According to DFT (r2SCAN), an O atom (bonded to 1 In, 1 Ga and 1 Zn; 3.30 Å from the defect) at an O vacancy holding one H (charge -1; as H on metal; the missing O was bonded to 3 In; nearest metals In at 2.0 Å, In at 2.2 Å, In at 2.3 Å, Ga at 3.2 Å and Zn at 3.6 Å) in a-InGaZnO₄ at a low density of 4.75 g/cm³ (remark: such values missed their lab check; a learned potential made the glass; it may ionize in a larger cell; metals trap two of the electrons, and in HSE06 such forms are almost never as stable as charge +1) has an electric quadrupole coupling constant C_Q of the O-17 nucleus of 3.94 MHz and an EFG asymmetry parameter η of 0.73.

According to DFT (r2SCAN), an O atom (bonded to 4 Ga; 3.24 Å from the defect) at an O vacancy (charge +2; the missing O was bonded to 3 Ga; nearest metals Ga at 2.4 Å, Ga at 2.5 Å, Ga at 2.6 Å, Ga at 3.5 Å and Ga at 3.5 Å) in amorphous Ga₂O₃ (remark: such values missed their lab check; a learned potential made the glass; includes a lasting rearrangement of the glass) has an electric quadrupole coupling constant C_Q of the O-17 nucleus of -0.86 MHz and an EFG asymmetry parameter η of 0.59.

At the DFT (r2SCAN) level, an O atom (bonded to 1 In, 1 Ga and 1 Zn at 1.83 to 2.05 Å) in amorphous indium gallium zinc oxide with an atomic ratio of In:Ga:Zn = 4:2:3 (defect-free quenched configuration #2) (remark: such values missed their lab check; a learned potential made the glass) shows an electric quadrupole coupling constant C_Q of the O-17 nucleus of 4.08 MHz and an EFG asymmetry parameter η of 0.81.

According to LAK on r²SCAN geometries, an O atom (bonded to 2 In and 1 Zn; 2.57 Å from the defect) at an O vacancy (charge 0; the missing O was bonded to 3 In and 1 Zn; nearest metals In at 1.2 Å, Zn at 2.1 Å, In at 2.3 Å, In at 3.1 Å and In at 3.2 Å) in amorphous In-Zn-O with In:Zn = 1:2 (remark: such values missed their lab check; a learned potential made the glass; the structure isn't a minimum in HSE06; the sign means little, as η is near 1) has an electric quadrupole coupling constant C_Q of the O-17 nucleus of 3.70 MHz.